crystal & case & theory & remark & binding energy (positive if bound) relative to interstitial F 0.3 Å into the amorphous SiO2 (Fermi level at mid-gap of monolayer MoS2) [eV] \\
\hline
near-interface V_S–F defect in an a-SiO$_2$/ML MoS$_2$ stack & distance to interface 1 = 1.5 Å, in 1L-MoS$_2$ & HSE06+D3(BJ) & one site in one model; includes a wider rearrangement of the stack; not checked against measurements & 1.51 \\